| Formula | Symmetry | Method | Cell volume per atom [A^3/atom] |
|---|---|---|---|
| LiCuIn2Te4 | I-4 | HSEsol | 30.6 |
| TlTcO₃ (thallium technetium oxide) | Pm-3m, #221 | r2SCAN | 12.3 |
| LaAuTe2 | Pbcm | r2SCAN+rVV10 | 29.2 |
| Mo₂O₃ (molybdenum oxide) | R-3c, #167 | r2SCANh | 10.7 |